Within DD-r2SCANH, Li2CdSiSe2STe in Cm is found to have a calculated VBM–CBM gap of 3.08 eV.
wurtzite beryllia (+2% biaxial strain in the (10-10) plane, other dimensions held) was studied in PET-OMAD-S+D3(BJ) (machine-learned potential), where its elastic strain energy equals 8.855 meV per atom and its direction-averaged in-plane stress σ$_{ip}$ (positive for tension) equals 9.977 GPa.